DFT results

Q: What does DFT-HSE06 give for the (100) surface of Y3Te2Se (space group I4/mmm) (8.4 Å film)?
A: The calculated Eg is 0.0 eV.